Computed values

rock-salt NbC (space group Fm-3m) by DFT-PBEsol -> electronic density of states near the Fermi level (within about 0.2 eV) 0.361 states/eV per atom, average Fermi velocity 8.190 10⁵ m/s, ħω_p (directional average) 7.569 eV, product of resistivity and electron mean free path, averaged over directions 7.098 10⁻¹⁶ Ω m²
Na1 Pb1 (space group P4/mmm, tetragonal) by DFT-PBEsol -> electronic density of states near the Fermi level (within about 0.2 eV) 0.442 states/eV per atom, average Fermi velocity 10.66 10⁵ m/s, Voigt–Reuss–Hill shear modulus 15.06 GPa, E$_{Hill}$ 38.17 GPa, elastic tensor component C$_{11}$ 57.40 GPa, elastic tensor component C$_{12}$ 8.24 GPa